Calculated properties

| Compound | System | Theory | Remark | Initial-state O 1s core-level binding energy shift relative to the pristine crystal for an atom 5.7 Å from the defect center [eV] |
|---|---|---|---|---|
| m-HfO2 | lanthanum-on-hafnium substitution neighboring the copper interstitial, charge 0 | r2SCAN | such values missed their lab check | -0.21 |